With HSE06 ΔSCF, we obtain for an As atom (bonded to 1 Si at 2.41 Å, 1 Ga at 2.61 Å and 2 In at 2.67 to 2.73 Å; bonded to the added Si; 1.9 Å into the In0.5Ga0.5As from the interface) at a Ga dangling bond (backed by two As and one O) with Si in place of the Ga (charge +2; 0.9 Å into the In0.5Ga0.5As from the interface) in a stack of Al2O3-covered, cation-terminated In0.5Ga0.5As(001) (remark: atoms' shifts narrowly missed their lab check; one small model of the interface; the alloy is an ordered stand-in; includes a wider rearrangement of the stack; the defect has rebonded away from its first site) an As 3d core-level shift (CLS) referenced to the same atom in the defect-free cell of 1.04 eV. With HSE06 ΔSCF on r2SCAN geometries, we obtain for a complex of a Cu substitutional on Ga and a S substitutional on As in GaAs (charge -1, atom: As with 1 Cu at 2.37 Å and 3 Ga at 2.42 to 2.43 Å, 2.4 Å from the defect) (remark: such values missed their lab check; one k-point can split like atoms by about 0.3 eV) an E_B(As 3d) − E_B(As 3d, perfect crystal) of -0.72 eV.